SrMgRhZn (R3m) by r²SCAN -> ε<sub>1</sub> at 633 nm -7.0, imaginary part of the dielectric function at 633 nm 15
KI (Fm-3m) by r2SCAN shifted to the HSE06 gap+SOC -> direct optical absorption onset E<sub>onset</sub> at 10 μm⁻¹ 5.76 eV, direct-transition absorption coefficient α(589 nm) 0.00 per μm, ideal solar cell efficiency η (thickness L = 0.5 μm, direct absorption) 0.0 %